Calculated properties

Compound & Symmetry & Case & Functional & Remark & Defect formation energy [eV] \\
\hline
monoclinic LaKC$_4$ & C2 & neutral vacant C site (Va$_{C}$) (5-fold site), relative to the pure elements, supercell of 24 atoms & PET-OMat-S (machine-learned potential) & - & 2.69 \\
Bi2O2Te & I4/mmm & neutral Te-on-Bi antisite, 25-atom cell, from the pure elements & PBE & - & 1.79 \\
beta-MoB$_2$ & R$\bar{3}$m & neutral H interstitial defect (H$_{i}$), 24-atom supercell, Mo-rich conditions & SevenNet-l3i5 (machine-learned potential) & - & 1.39 \\
CuPt-ordered InGaAs2 & R3m & neutral Ga vacancy, 28-atom cell, from the pure elements & PBE & doubtful: it includes the strain energy of another functional's geometry & 2.81 \\
beta-Ge$_3$N$_4$ & - & neutral vacant N site (Va$_{N}$) (site 1 of 2), 28-atom supercell, N-rich conditions & SevenNet-0 (machine-learned potential) & - & 2.13 \\
tetragonal Ga$_2$S$_2$Te & I4$_1$md & neutral Ga-on-Te antisite defect (Ga$_{Te}$), relative to the pure elements, supercell of 30 atoms & PBEsol & - & 2.16 \\
tetragonal AlFe$_6$AsN$_2$ & I$\bar{4}$2m & neutral Al-on-Fe antisite defect (Al$_{Fe}$) (13-fold site), relative to the pure elements, supercell of 40 atoms & PET-OMat-S (machine-learned potential) & - & 0.53 \\
rhombohedral Ga$_3$ScO$_6$ & R3 & neutral Ga-on-Sc antisite defect (Ga$_{Sc}$), relative to the pure elements, supercell of 40 atoms & PET-OMat-S (machine-learned potential) & - & 4.17 \\
BeBr2 & Ibam & neutral Br vacancy, 30-atom cell, Be-rich & PBE+D3(BJ) & - & 2.15 \\
trigonal Sn$_3$CGe$_2$ & P3m1 & neutral vacant Ge site (Va$_{Ge}$) (site 2 of 2), relative to the pure elements, supercell of 24 atoms & SCAN & doubtful: it includes the strain energy of another functional's geometry & 0.78 \\
orthorhombic PtSnS$_4$ & Imma & neutral S-on-Pt antisite defect (S$_{Pt}$), relative to the pure elements, supercell of 24 atoms & SCAN & doubtful: it includes the strain energy of another functional's geometry & 3.48 \\
orthorhombic RuGeS & Pmn2$_1$ & neutral S interstitial (S$_{i}$), relative to the pure elements, supercell of 24 atoms & PBE & - & 3.86 \\
ZrSi2 & Cmcm & neutral Zr interstitial, 30-atom cell, Si-rich & PBE & - & 6.17 \\
trigonal ordered In$_{0.125}$Ga$_{0.875}$N & P3m1 & neutral vacant N site (Va$_{N}$) (site 3 of 8), relative to the pure elements, supercell of 48 atoms & LDA & - & 4.25 \\
trigonal Ge$_7$C & P3m1 & neutral C interstitial (C$_{i}$), 32-atom supercell, C-rich conditions & LDA & doubtful: it includes the strain energy of another functional's geometry & 0.63 \\
monoclinic WMoCd$_2$O$_8$ & P2 & neutral vacant O site (Va$_{O}$) (site 1 of 4), relative to the pure elements, supercell of 24 atoms & r²SCAN & - & 4.28 \\